ωB97M-V//ωB97X-D3(BJ) run on e + Ir(O)H → O + IrH+ + 2e (dissociative ionization, gas phase) (remark: not checked against measurements) finished: 0 K thermochemical threshold energy = 13.30 eV
RPBE ΔSCF on r²SCAN+rVV10 geometries run on clean (110) surface of RuAl, C atom (bonded to H and 2 C, and to Ru of the surface; one of 2 alike) of intact adsorbed pyrrole, coverage 1.00 per nm² (remark: its lab check passed, but had no case like this) finished: Fermi-referenced C 1s XPS binding energy calibrated to a single measured peak = 284.15 eV
DFT (r2SCAN) run on low-density amorphous InGaZnO4 (4.75 g/cm³), O atom (bonded to 2 Ga and 1 Zn; 2.56 Å from the defect) at an O vacancy (charge +2; the missing O was bonded to 1 In, 1 Ga and 1 Zn; nearest metals In at 2.3 Å, Zn at 2.4 Å, Ga at 2.7 Å, Zn at 2.9 Å and Zn at 3.5 Å) (remark: such values missed their lab check; a learned potential made the glass; includes a lasting rearrangement of the glass) finished: ¹⁷O quadrupole coupling constant (C_Q) = 5.86 MHz, asymmetry ηQ of the quadrupole coupling tensor = 0.60
harmonic transition-state theory on r²SCAN+rVV10//rev-vdW-DF2 run on WCl5* + H* → WCl4* + HCl* on Si-terminated tetragonal WSi2(112) (remark: the same calculation in rev-vdW-DF2 missed its lab check on barriers; close to its periodic image, so may depend on the cell's size; only an estimate, as no saddle converged; a reactant or product has no intact minimum) finished: lg(kf/s⁻¹) at 200 °C, site-normalised, unit coverages = -12.0, lg(kf/s⁻¹) at 300 °C, site-normalised, unit coverages = -7.5, lg(kf/s⁻¹) at 400 °C, site-normalised, unit coverages = -4.3
PBEsol on r²SCAN geometries run on Ru_i in a-SiN:H ([H] = 20 at.%), Fermi level at mid-gap (remark: not checked against measurements; the glass is a bond-switching model) finished: minimum-energy charge state q = 0.00 e
PBE0-D3(BJ)//ωB97X-D3(BJ) run on gas-phase abstraction Ru(CH2CHCHCH2)(PhEt) + OH → Ru(cyclo[C(CHCH3)CHCHCHCHCH])(CH2CHCHCH2) + H2O, PhEt: ethylbenzene (remark: the same calculation in ωB97M-V missed its lab check on transition metals' reaction enthalpies) finished: ΔH_rxn at 298 K = -120.2 kJ/mol
DFT (PBEsol) run on the Σ11 (113)[1-10] symmetric tilt grain boundary in fcc Ir (remark: the same calculation in r2SCAN missed its lab check) finished: γGB = 0.658 J/m2
r²SCAN+rVV10 run on rutile TiO2 supercell (8 formula units) with 4 Ge substituting for Ti, one quasi-random cell, stress-free, space group Cm, the ideal rutile cell's axes a ≤ b (remark: this method missed its lab check; the cell is polar, so this may be a frozen ferroelectric's response; undoped rutile TiO2 comes out much too soft) finished: soft-mode frequency along the a axis = 56 1/cm, soft-mode frequency ωs in the b direction = 56 1/cm, frequency of the c-polarised soft phonon = 171 1/cm, soft-mode fraction of the ionic dielectric constant along a = 0.49, relative weight of the soft mode in the phonon part of the permittivity (E ∥ b) = 0.49, Δε_soft/ε_ion along c = 0.16
hybrid DFT (HSE06) run on V_Si near the Si4O5N2/Si(001) interface, 5.0 Å into the Si from interface 2, at a site bonded to 4 Si (remark: one site in one model) finished: total spin magnetisation in charge state +1 = 1 μB, shortest Si–Si internuclear distance across the vacancy with defect charge q = +1 = 2.58 Å, maximum on-site spin moment from Hirshfeld partitioning, on Si, charge state +1 = 0.43 μB
r²SCAN+rVV10 run on bare Ru(0001), reaction Ru(tmm)(CO)3 → C7H5O3Ru* + H* (by C-H scission; Ru(tmm)(CO)3 = tricarbonyl(trimethylenemethane)ruthenium) at a full inhibitor layer of acetylacetone (enol) (bound by Hacac → C5H7O2* + ½ H2; 2.5 per nm²), less one molecule per cell,, 1.57 nm² cell (remark: not checked against measurements) finished: ΔE, separated reactants → adsorbed products = -2.79 eV
hybrid DFT (HSE06) run on polar Pca2₁ phase of ZrO2 with 6.25 cat.% Mg and compensating vacancies on 3.12% of O sites, stress-free, one quasi-random Zr30Mg2O62 cell (remark: not checked against measurements) finished: Hill-averaged bulk modulus = 193 GPa, Hill average of the shear modulus, μH = 90 GPa
ωB97M-V/SMD//B3LYP-D4 with 12 explicit outer waters run on formation of [ReO3F(H2O)2] from [ReO3(OH)(H2O)] and HF in aqueous solution (remark: not checked against measurements, and ωB97M-V/SMD's mean absolute error on binding constants is 1.8 log units; a species may have a lower form) finished: log10(Keq) at T = 25 °C = 4.1, standard reaction free energy ΔG° at 25 °C = -23.2 kJ/mol